Relaxed structures from a DFT study of these cases:
- H2 adsorbed on amorphous WO3 with 4.1 OH per nm² (a model of tungsten's native oxide), carrying the product of O-H* + MoOF4 → O-MoOF3* + HF
- the reaction MoOF3* + H2 → MoHOF2* + HF on amorphous WO3 with 4.1 OH per nm² (a model of tungsten's native oxide), carrying the product of O-H* + MoOF4 → O-MoOF3* + HF
- the reaction MoOF3* + H2 → MoHF3(OH)* on amorphous WO3 with 4.1 OH per nm² (a model of tungsten's native oxide), carrying the product of O-H* + MoOF4 → O-MoOF3* + HF

They can include metastable forms and reference structures, such as a clean host or a free molecule. Learned potentials proposed many of the starting structures, and made any amorphous part.

A slab (F3H5MoO76W24), relaxed in r2SCAN+rVV10 with the first 41 atoms held:
109
Lattice="13 0 0 -6.5 11.2583 0 0 0 27.5" pbc="T T F"
O 9.265 6.312 6
O 4.03 7.802 6.834
O 5.082 1.396 6.901
O 6.802 7.093 6.996
W 8.525 6.497 7.505
O 9.619 2.319 7.848
W 5.19 7.299 7.954
O -4.59 11.031 8.09
O 8.461 4.839 8.161
O -3.351 7.589 8.39
W 5.209 1.922 8.495
O -0.436 8.037 8.542
O 4.078 3.421 8.591
O 6.772 2.964 8.651
O 0 2.267 8.779
O 4.562 5.848 8.786
O 1.914 5.646 9.039
W 8.707 3.062 9.056
O 5.324 8.605 9.173
O 6.236 0.538 9.312
O -2.498 9.728 9.434
O 3.776 1.086 9.534
O 7.17 6.813 9.628
W -1.751 8.041 9.59
W 3.144 4.679 9.686
W -3.952 10.958 9.659
O -5.116 9.355 10.006
O -2.032 6.262 10.066
O 8.383 1.628 10.191
O 9.856 3.882 10.182
O 2.038 3.284 10.321
W 0.402 2.379 10.408
O 1.269 0.734 10.642
O -0.513 4.042 10.75
W 6.707 8.163 10.662
W 7.045 0.512 11.014
O 11.819 1.503 11.228
O 2.555 7.682 11.188
O 1.342 10.29 11.179
O 3.686 5.254 11.292
O -0.996 8.367 11.286
O 5.681 9.851 11.31
W -1.929 4.94 11.458
O 5.275 7.307 11.64
O 5.38 0.192 11.742
O -3.495 10.422 11.777
O 9.24 5.728 12.033
O 7.753 7.892 12.192
W 5.118 11.239 12.226
O -0.998 6.11 12.44
W 3.569 7.021 12.366
O 7.248 1.688 12.496
O 3.255 1.719 12.619
O 10.641 3.742 12.785
O 3.462 10.933 12.754
W 3.882 0.175 12.949
O 0.65 2.846 12.878
W -0.717 8.179 13.184
O 2.365 6.007 13.442
W 8.742 6.81 13.363
O -2.71 7.695 13.398
O 1.007 8.699 13.41
O 3.576 8.459 13.567
O -1.384 9.716 13.65
O 6.131 11.213 13.655
O 7.25 5.897 14.047
O 4.654 5.903 14.113
O 5.32 0.946 14.215
W 6.805 1.937 14.306
O 8.636 2.902 14.327
O 6.081 3.514 14.342
O 7.953 0.009 14.372
W 2.464 9.822 14.392
O -3.725 10.948 14.512
W 0.742 3.263 14.56
O 9.695 5.469 14.647
O 10.958 1.768 14.672
W 10.166 3.724 14.71
O 2.594 3.506 14.775
O -0.904 4.067 14.812
O -0.61 7.193 14.825
O 8.223 8.222 14.833
W 3.09 5.369 15.13
H -1.42 6.712 15.055
O 3.979 10.479 15.306
O 0.432 1.774 15.518
O 1.109 5.066 15.526
W 6.088 5.501 15.487
H 0.481 5.818 15.463
W -4.65 9.824 15.605
W 11.795 0.53 15.685
O 1.86 9.112 15.921
O 6.71 10.483 16.113
O 7.113 1.802 16.193
O 4.472 4.683 16.187
O 2.857 6.759 16.177
O 6.108 6.987 16.297
H 7.483 1.024 16.621
O 10.131 3.502 16.554
H 7.317 3.569 16.647
O 7.207 4.541 16.606
O -3.729 9.621 17.011
H 10.519 2.795 17.099
O 11.326 1.049 17.242
F 0.58 7.279 17.395
F 3.901 8.807 17.516
Mo 2.163 8.201 17.676
O 1.552 9.446 18.596
F 2.691 6.982 18.938

A slab (F3H7MoO76W24), relaxed in r2SCAN+rVV10 with the first 41 atoms held:
111
Lattice="13 0 0 -6.5 11.2583 0 0 0 27.5" pbc="T T F"
O 9.265 6.312 6
O 4.03 7.802 6.834
O 5.082 1.396 6.901
O 6.802 7.093 6.996
W 8.525 6.497 7.505
O 9.619 2.319 7.848
W 5.19 7.299 7.954
O -4.59 11.031 8.09
O 8.461 4.839 8.161
O -3.351 7.589 8.39
W 5.209 1.922 8.495
O -0.436 8.037 8.542
O 4.078 3.421 8.591
O 6.772 2.964 8.651
O 0 2.267 8.779
O 4.562 5.848 8.786
O 1.914 5.646 9.039
W 8.707 3.062 9.056
O 5.324 8.605 9.173
O 6.236 0.538 9.312
O -2.498 9.728 9.434
O 3.776 1.086 9.534
O 7.17 6.813 9.628
W -1.751 8.041 9.59
W 3.144 4.679 9.686
W -3.952 10.958 9.659
O -5.116 9.355 10.006
O -2.032 6.262 10.066
O 8.383 1.628 10.191
O 9.856 3.882 10.182
O 2.038 3.284 10.321
W 0.402 2.379 10.408
O 1.269 0.734 10.642
O -0.513 4.042 10.75
W 6.707 8.163 10.662
W 7.045 0.512 11.014
O 11.819 1.503 11.228
O 2.555 7.682 11.188
O 1.342 10.29 11.179
O 3.686 5.254 11.292
O -0.996 8.367 11.286
O 5.681 9.84 11.31
W -1.93 4.94 11.448
O 5.263 7.304 11.633
O 5.388 0.167 11.755
O -3.491 10.394 11.779
O 9.234 5.714 12.023
O 7.737 7.874 12.196
W 5.119 11.236 12.223
O -0.999 6.109 12.427
W 3.574 7.04 12.374
O 7.262 1.669 12.515
O 3.255 1.689 12.595
O 3.461 10.959 12.727
O 10.653 3.734 12.778
W 3.883 0.152 12.948
O 0.596 2.762 12.862
W -0.708 8.189 13.176
O -2.716 7.714 13.325
O 1.025 8.782 13.322
W 8.764 6.807 13.355
O 2.335 6.04 13.499
O 3.597 8.457 13.569
O -1.378 9.701 13.721
O 6.132 11.205 13.657
O 4.648 5.859 14.088
O 7.26 5.891 14.058
O 5.306 0.951 14.227
W 6.809 1.903 14.328
O 7.941 0.034 14.442
O 8.665 2.897 14.372
O 6.115 3.499 14.363
W 2.39 9.791 14.394
W 0.729 3.237 14.531
O 2.603 3.545 14.503
O -3.728 10.945 14.514
O 11.036 1.822 14.645
O 9.708 5.461 14.613
W 10.194 3.72 14.689
O -0.806 4.218 14.743
H -0.829 6.235 14.74
O -0.556 7.169 14.731
O 8.245 8.214 14.838
W 3.079 5.291 15.091
O 3.969 10.509 15.294
O 0.482 1.772 15.501
W 6.09 5.496 15.457
W -4.65 9.82 15.608
W 11.776 0.497 15.654
O 1.29 4.781 15.923
O 1.857 9.027 15.853
O 4.445 4.637 16.142
O 6.711 10.482 16.108
O 7.103 1.814 16.226
O 2.863 6.754 16.173
H 0.729 5.479 16.305
O 6.046 6.982 16.271
O 10.27 3.543 16.536
H 7.543 1.062 16.636
O 7.166 4.545 16.627
H 7.266 3.569 16.661
O -3.733 9.633 17.021
H 10.626 2.795 17.056
O 11.346 1.068 17.209
F 0.652 7.09 17.252
Mo 2.362 7.834 17.707
F 3.699 9.102 17.691
O 1.388 9.278 18.458
F 3.604 6.794 18.593
H 0.485 9.09 18.739
H 1.658 7.257 19.081
